wurtzite Ga₀.₇₅Sc₀.₂₅N doped with 2.08% Lu on the cation sites, fully relaxed, single Ga₃₅Sc₁₂LuN₄₈ SQS; PBEsol (remark: not checked against measurements); longitudinal sound speed along c at open circuit: 6.98 km/s
wurtzite Al₀.₇₅Sc₀.₂₅N doped with 8.33% La on the cation sites, (0001) film, +3% epitaxial strain, one Al₃₂Sc₁₂La₄N₄₈ SQS supercell; r2SCAN (remark: not checked against measurements); longitudinal sound speed along c at open circuit: 8.06 km/s
ZnO in the wurtzite structure, under no external stress; r2SCAN (remark: not checked against measurements); longitudinal sound speed along c at open circuit: 6.48 km/s
wz-ZnO:Na,Sc with 4.17% Na and 4.17% Sc as percentages of all cation sites, fully relaxed, single Zn₄₄Na₂Sc₂O₄₈ SQS; r2SCAN+rVV10 (remark: not checked against measurements); longitudinal sound speed along c at open circuit: 6.29 km/s
wurtzite AlN with Ca on 16.7% of the cation sites and Sn on 16.7% of the cation sites, stress-free, one quasi-random Al32Ca8Sn8N48 cell; r2SCAN+rVV10; longitudinal sound speed along c at open circuit: 8.44 km/s
wurtzite ZnO doped with 8.33% Ca on the cation sites, (0001) film, -1% epitaxial strain, one Zn₄₄Ca₄O₄₈ SQS supercell; r2SCAN (remark: not checked against measurements); longitudinal sound speed along c at open circuit: 6.42 km/s
wurtzite Al0.75Sc0.25N with Zr on 6.25% of the cation sites and compensating vacancies on 2.08% of the cation sites, (0001) film at +2% biaxial strain, one quasi-random Al32Sc12Zr3N48 cell; r2SCAN (remark: not checked against measurements); longitudinal sound speed along c at open circuit: 8.45 km/s
wurtzite Al₀.₆₇Sc₀.₃₃N with 2.08% of the anions replaced by As, fully relaxed, single Al₃₂Sc₁₆N₄₇As SQS; r2SCAN; longitudinal sound speed along c at open circuit: 8.80 km/s
wurtzite AlN doped with 8.33% Y on the cation sites, (0001) film, -3% epitaxial strain, one Al₄₄Y₄N₄₈ SQS supercell; r2SCAN (remark: not checked against measurements); longitudinal sound speed along c at open circuit: 10.62 km/s
wurtzite GaN with Mg on 18.8% of the cation sites and compensating vacancies on 6.25% of the N sites, stress-free, one quasi-random Ga39Mg9N45 cell; LDA (remark: not checked against measurements); longitudinal sound speed along c at open circuit: 7.59 km/s
wurtzite Al₀.₆₇Sc₀.₃₃N doped with 12.5% Gd on the cation sites, fully relaxed, single Al₂₆Sc₁₆Gd₆N₄₈ SQS; r2SCAN; longitudinal sound speed along c at open circuit: 7.56 km/s
wurtzite Ga₀.₇₅Sc₀.₂₅N doped with 8.33% Y on the cation sites, fully relaxed, single Ga₃₂Sc₁₂Y₄N₄₈ SQS; PBEsol (remark: not checked against measurements); longitudinal sound speed along c at open circuit: 6.74 km/s
wurtzite Zn0.67Mg0.33O with Se on 2.08% of the anion sites, stress-free, one quasi-random Zn32Mg16O47Se cell; PBEsol (remark: not checked against measurements); longitudinal sound speed along c at open circuit: 6.60 km/s
wurtzite GaN with La on 8.33% of the cation sites, (0001) film at +2% biaxial strain, one quasi-random Ga44La4N48 cell; LDA (remark: not checked against measurements); longitudinal sound speed along c at open circuit: 7.26 km/s
wurtzite GaN doped with 8.33% Y on the cation sites, fully relaxed, single Ga₄₄Y₄N₄₈ SQS; r2SCAN+rVV10 (remark: not checked against measurements); longitudinal sound speed along c at open circuit: 7.57 km/s
wurtzite GaN doped with 16.7% Y on the cation sites, (0001) film, -1% epitaxial strain, one Ga₄₀Y₈N₄₈ SQS supercell; r2SCAN (remark: not checked against measurements); longitudinal sound speed along c at open circuit: 7.22 km/s
wurtzite GaN with Sc on 8.33% of the cation sites, (0001) film at +1% biaxial strain, one quasi-random Ga44Sc4N48 cell; r2SCAN+rVV10 (remark: not checked against measurements); longitudinal sound speed along c at open circuit: 7.72 km/s
wz-Al₀.₇₅Sc₀.₂₅N with Si and compensating vacancies on 6.25% and 2.08% of the cation lattice sites, respectively, fully relaxed, single Al₃₂Sc₁₂Si₃N₄₈ SQS; HSE06; longitudinal sound speed along c at open circuit: 9.25 km/s
wurtzite AlN doped with 33.3% Sc on the cation sites, (0001) film, -2% epitaxial strain, one Al₃₂Sc₁₆N₄₈ SQS supercell; LDA (remark: not checked against measurements); longitudinal sound speed along c at open circuit: 8.98 km/s
wurtzite AlN with B on 16.7% of the cation sites and Lu on 16.7% of the cation sites, stress-free, one quasi-random Al32B8Lu8N48 cell; HSE06; longitudinal sound speed along c at open circuit: 7.79 km/s
wurtzite AlN with In on 4.17% of the cation sites and La on 4.17% of the cation sites, stress-free, one quasi-random Al44In2La2N48 cell; PBEsol; longitudinal sound speed along c at open circuit: 9.73 km/s
wurtzite AlN doped with 8.33% Ga on the cation sites, fully relaxed, single Al₄₄Ga₄N₄₈ SQS; PBEsol; longitudinal sound speed along c at open circuit: 10.47 km/s
wurtzite BeO doped with 41.7% Zn on the cation sites, fully relaxed, single Be₂₈Zn₂₀O₄₈ SQS; PBEsol (remark: not checked against measurements); longitudinal sound speed along c at open circuit: 8.45 km/s
wurtzite GaN doped with 8.33% Y on the cation sites, (0001) film, +1% epitaxial strain, one Ga₄₄Y₄N₄₈ SQS supercell; r2SCAN+rVV10 (remark: not checked against measurements); longitudinal sound speed along c at open circuit: 7.49 km/s